DFT results

a-In–Ga–Zn–O with cation ratio In:Ga:Zn = 1:3:2, O atom (bonded to 2 Ga and 1 Zn; 2.93 Å from the defect) at interstitial H (charge -1; as H on metal; nearest metals Ga at 1.6 Å, Ga at 2.5 Å, Zn at 2.8 Å, Zn at 2.9 Å and Zn at 3.4 Å) by HSE06 on r2SCAN geometries (remark: such values missed their lab check; a learned potential made the glass; usually not the lowest form at this charge; includes a lasting rearrangement of the glass) → ¹⁷O quadrupolar coupling constant C_Q 6.21 MHz
the reaction MoCp(CO)2(NO)* → MoCp(CO)(NO)* + CO* on Mo(110) precovered with 1.7 (Cp) per nm², 1.75 nm² cell by r2SCAN+rVV10//rev-vdW-DF2 (remark: the same calculation in rev-vdW-DF2 missed its lab check on clean surfaces' barriers; an adsorbed state may be short-lived; it may split as it lands) → activation energy from the adsorbed reactant 0.47 eV
m-ZrO2(-111) hydroxylated with 4.5 bridging OH nm⁻², reaction Hf(OtBu)4 → Hf(OtBu)3* + OtBu* (Hf(OtBu)4 = tetrakis(tert-butoxo)hafnium), in-plane cell area 1.33 nm², pressure of the gas 10 Pa by transition-state theory on HSE06-D3(BJ)//r2SCAN+rVV10 (remark: r2SCAN+rVV10 missed its lab check on sticking probabilities; a lower path may exist; crowded by its periodic images; includes a rearrangement of the surface; the saddle may be that of another motion; with estimated vibrations) → log10 of the rate constant from the adsorbed state in s⁻¹ at 250 °C 3.2
a free-standing (011) film of 8 cation layers cut from polar orthorhombic (Pca21) Hf0.5Zr0.5O2, polar axis c, Hf and Zr in alternate planes, with 1 × (F⁻ added on the positive face and H⁺ added on the negative face) per 37 Å² cell by r2SCAN+rVV10 (remark: not checked against measurements; sensitive to the arrangement of H; the k-mesh can miss a band edge) → electron affinity (EA) based on the bulk conduction band edge, on the face with positive polarisation charge 4.05 eV, electron affinity of the P− face measured from the bulk E_C 1.57 eV